Computed values

formula; system; theory; remark; 0 K dissociation energy [eV]
I⁺ elimination from CF2I⁺ in vacuum to yield CF2; -; ωB97M-V//ωB97X-D3(BJ); not checked against measurements; 2.93
dissociation of gas-phase SeO3⁺ into SeO2⁺ and O; -; ωB97M-V//ωB97X-D3(BJ); not checked against measurements; 1.01
gas-phase dissociation CHF2CHF2⁻ (in loosely held pieces) → CHF2⁻ + CHF2; parent molecule: 1,1,2,2-tetrafluoroethane; ωB97M-V//ωB97X-D3(BJ); "not checked against measurements; the ion is at best metastable"; 2.76
gas-phase dissociation AlHEt⁻ → AlH⁻ + C2H5; -; ωB97M-V//ωB97X-D3(BJ); not checked against measurements; 2.57